Computed values

NiAl [Pm-3m], free-standing 0.47 nm diameter [110] nanowire, 6 atoms per repeat, as Al3Ni3; RPBE on rescaled r2SCAN geometries (remark: this method missed its lab check on elements' work functions); work function 3.99 eV
F/NiSi(111) adlayer system with atomic F on the mixed Ni/Si termination, A = 1.16 nm²; rev-vdW-DF2 (remark: the surface itself rearranges; at best metastable in rev-vdW-DF2; may be far too high, as forms that rebuild the surface were set aside); work function (14.7 per nm²) 6.87 eV; mean Bader charge per adsorbate (14.7 per nm²) -0.82 e
cubic ruthenium aluminide [#221], freestanding 0.45 nm thick membrane with (100) surface orientation, made, 3-atomic-layer slab with two Al-terminated surfaces; RPBE on rescaled r2SCAN geometries (remark: this method missed its lab check on elements' work functions); work function 3.49 eV
CO(ads) on Mo(111), A = 1.2 nm²; rev-vdW-DF2; work function (7.5 per nm²) 5.81 eV; mean Bader charge per adsorbate (7.5 per nm²) -0.86 e; work function (9.2 per nm²) 5.99 eV; mean Bader charge per adsorbate (9.2 per nm²) -0.75 e; work function (11.6 per nm²) 6.10 eV; mean Bader charge per adsorbate (11.6 per nm²) -0.60 e
bare platinum(111), inhibitor layer of ethanol (bound by EtOH → C2H5O* + ½ H2), in-plane cell area 1.67 nm², areal density of 0.6 molecules/nm²; r2SCAN+rVV10; work function 5.48 eV
an adlayer of atomic Si on Si-terminated tetragonal WSi2(112), 1.24 nm² cell; rev-vdW-DF2; work function (0.8 per nm²) 4.66 eV; mean Bader charge per adsorbate (0.8 per nm²) 0.02 e; work function (2.4 per nm²) 4.69 eV; mean Bader charge per adsorbate (2.4 per nm²) 0.04 e; work function (4.8 per nm²) 4.54 eV; mean Bader charge per adsorbate (4.8 per nm²) 0.02 e
orthorhombic rhodium silicide [#62], free-standing [010] nanowire (d = 0.47 nm), 4-atom Rh2Si2 repeat unit; RPBE on rescaled r2SCAN geometries (remark: this method missed its lab check on elements' work functions); work function 3.56 eV
cubic titanium nitride [#225], freestanding 1.1 nm thick membrane with (111) surface orientation, made, 9-atomic-layer slab with two Ti-terminated surfaces; r2SCAN (remark: this method missed its lab check on elements' work functions; magnetic here, unlike the bulk, perhaps spuriously); work function 4.50 eV
pseudomorphic Re on bare WC(0001), ending in W, 1 monolayer; r2SCAN+rVV10; work function 4.81 eV; shortest distance from the first layer to substrate W 2.59 Å; Bader charge per atom of the first layer -0.32 e; magnitude of the top layer's Hirshfeld spin moment per atom 0.00 μB; top layer's d-band centre relative to the Fermi level -0.39 eV
initially unpassivated copper (111) surface with fluorine adsorbed to an areal density of 13.7 atoms/nm², cell area 0.66 nm²; r2SCAN+rVV10 (remark: a rebuilt layer, which a real surface needn't reach; this method missed its lab check on level shifts); work function 6.08 eV; change in work function from the unmodified surface 1.14 eV
single Ir atom on freestanding pristine monolayer 1T-TiS2, as-landed position, N_sheet = 48 with PBC; r2SCAN+rVV10; work function (on the atom's side) 5.81 eV
one Mg atom on suspended graphene with a hexa-vacancy comprising one hexagonal ring, as-landed position, N_sheet = 66 with PBC; r2SCAN+rVV10; work function (on the atom's side) 4.33 eV
N adatom layer on the Si/Ti-terminated TiSi2(131) slab (Strukturbericht C54, bulk lattice parameters a < b < c), A = 1.11 nm²; rev-vdW-DF2 (remark: the surface itself rearranges; lies above a mixture of thinner and denser layers in rev-vdW-DF2); work function (7.2 per nm²) 5.05 eV; mean Bader charge per adsorbate (7.2 per nm²) -1.94 e; work function (9.0 per nm²) 5.16 eV; mean Bader charge per adsorbate (9.0 per nm²) -1.97 e; work function (10.9 per nm²) 5.33 eV; mean Bader charge per adsorbate (10.9 per nm²) -2.01 e
CH3CH(CH2)CH3 overlayer on RhAl(110) with both Al and Rh exposed, A = 1.01 nm²; rev-vdW-DF2 (remark: lies above a mixture of thinner and denser layers in rev-vdW-DF2); work function (2.0 per nm²) 4.48 eV; mean Bader charge per adsorbate (2.0 per nm²) -0.22 e
cubic cobalt [#225], freestanding 1.4 nm thick membrane with (111) surface orientation, made, 7 ML thick; r2SCAN on rescaled PBEsol geometries (remark: this method missed its lab check on elements' work functions); work function 5.10 eV
initially unpassivated aluminum (100) surface with hydrogen adsorbed to an areal density of 25.1 atoms/nm², cell area 1.27 nm²; RPBE//r2SCAN+rVV10 (remark: a rebuilt layer, which a real surface needn't reach; r2SCAN+rVV10 missed its lab check on level shifts); work function 4.25 eV; change in work function from the unmodified surface 0.02 eV